formula, symmetry, system, functional, result
Mg₂RuH₄, "Cmcm, orthorhombic", "iron at the ruthenium position (FeRu), 1/8 substitution", HISS, calculated largest gap near EF 1.948 eV; calculated highest occupied to lowest unoccupied eigenvalue gap 1.948 eV
La₂RhAgBi₄, "P4̄m2, tetragonal", -, vdW-DF-cx, density of states within about 0.4 eV of the Fermi energy 0.648 states/eV per atom